Computed values

formula	space group	theory	result
monoclinic CoO6Pd2Zr	C2/m	PET-OMat, harmonic, on a structure that the potential relaxed and DFT didn't	lowest optical phonon at Γ (negative if imaginary) by a learned potential 65 cm⁻¹; highest phonon at Γ without the LO shift by a learned potential 732 cm⁻¹; lowest phonon among the waves that double the cell (negative if imaginary) by a learned potential 39 cm⁻¹; most imaginary phonon (negative, or 0 if there is none) by a learned potential 0 cm⁻¹; top of the phonon spectrum by a learned potential 757 cm⁻¹; mean phonon frequency by a learned potential 338 cm⁻¹
tetragonal BiF3Sc2	P4mm	PET-MAD, harmonic, on a structure that the potential relaxed and DFT didn't	lowest optical phonon at Γ (negative if imaginary) by a learned potential 36 cm⁻¹; highest phonon at Γ without the LO shift by a learned potential 603 cm⁻¹; lowest phonon among the waves that double the cell (negative if imaginary) by a learned potential 18 cm⁻¹; most imaginary phonon (negative, or 0 if there is none) by a learned potential 0 cm⁻¹; top of the phonon spectrum by a learned potential 626 cm⁻¹; mean phonon frequency by a learned potential 220 cm⁻¹
monoclinic STe2Y2	C2/m	PET-MAD, harmonic, on a structure that the potential relaxed and DFT didn't	lowest optical phonon at Γ (negative if imaginary) by a learned potential 38 cm⁻¹; highest phonon at Γ without the LO shift by a learned potential 310 cm⁻¹; lowest phonon among the waves that double the cell (negative if imaginary) by a learned potential 25 cm⁻¹; most imaginary phonon (negative, or 0 if there is none) by a learned potential 0 cm⁻¹; top of the phonon spectrum by a learned potential 323 cm⁻¹; mean phonon frequency by a learned potential 135 cm⁻¹
monoclinic Bi2O5Sn2	P21/c	PET-MAD, harmonic, on a structure that the potential relaxed and DFT didn't	lowest optical phonon at Γ (negative if imaginary) by a learned potential -34 cm⁻¹; highest phonon at Γ without the LO shift by a learned potential 753 cm⁻¹; lowest phonon among the waves that double the cell (negative if imaginary) by a learned potential -34 cm⁻¹; most imaginary phonon (negative, or 0 if there is none) by a learned potential -34 cm⁻¹; top of the phonon spectrum by a learned potential 764 cm⁻¹
BaZn3O4	Pmn21	PET-MAD, harmonic, on a structure that the potential relaxed and DFT didn't	lowest optical phonon at Γ (negative if imaginary) by a learned potential 68 cm⁻¹; highest phonon at Γ without the LO shift by a learned potential 589 cm⁻¹; lowest phonon among the waves that double the cell (negative if imaginary) by a learned potential 26 cm⁻¹; most imaginary phonon (negative, or 0 if there is none) by a learned potential 0 cm⁻¹; top of the phonon spectrum by a learned potential 592 cm⁻¹; mean phonon frequency by a learned potential 284 cm⁻¹
Y3NiHfN5	P21/c	PET-MAD, harmonic, on a structure that the potential relaxed and DFT didn't	lowest optical phonon at Γ (negative if imaginary) by a learned potential 102 cm⁻¹; highest phonon at Γ without the LO shift by a learned potential 696 cm⁻¹; lowest phonon among the waves that double the cell (negative if imaginary) by a learned potential 64 cm⁻¹; most imaginary phonon (negative, or 0 if there is none) by a learned potential 0 cm⁻¹; top of the phonon spectrum by a learned potential 702 cm⁻¹; mean phonon frequency by a learned potential 333 cm⁻¹
rhombohedral O4SnSr3	R3m	PET-MAD, harmonic, on a structure that the potential relaxed and DFT didn't	lowest optical phonon at Γ (negative if imaginary) by a learned potential 93 cm⁻¹; highest phonon at Γ without the LO shift by a learned potential 453 cm⁻¹; lowest phonon among the waves that double the cell (negative if imaginary) by a learned potential 58 cm⁻¹; most imaginary phonon (negative, or 0 if there is none) by a learned potential 0 cm⁻¹; top of the phonon spectrum by a learned potential 532 cm⁻¹; mean phonon frequency by a learned potential 224 cm⁻¹
monoclinic Ba3N4Zn3	C2	PET-MAD, harmonic, on a structure that the potential relaxed and DFT didn't	lowest optical phonon at Γ (negative if imaginary) by a learned potential 72 cm⁻¹; highest phonon at Γ without the LO shift by a learned potential 680 cm⁻¹; lowest phonon among the waves that double the cell (negative if imaginary) by a learned potential 35 cm⁻¹; most imaginary phonon (negative, or 0 if there is none) by a learned potential 0 cm⁻¹; top of the phonon spectrum by a learned potential 707 cm⁻¹; mean phonon frequency by a learned potential 245 cm⁻¹